Computed values

intermetallic RuRh (P-6m2)
functional: MACE-MPA-0 (machine-learned potential)
formation energy per atom: 0.03 eV atom⁻¹

intermetallic Li4AgInSn2 (R-3m)
functional: TPSS
remark: doubtful: it includes the strain energy of another functional's geometry
formation energy per atom: -0.30 eV atom⁻¹

ordered In0.2Ga0.8N (R3m)
functional: optB88-vdW
remark: doubtful: it includes the strain energy of another functional's geometry
formation energy per atom: -0.58 eV atom⁻¹

ordered Cr2Ga0.5In0.5C (P-6m2)
functional: RPBE
remark: doubtful: it includes the strain energy of another functional's geometry
formation energy per atom: 0.00 eV atom⁻¹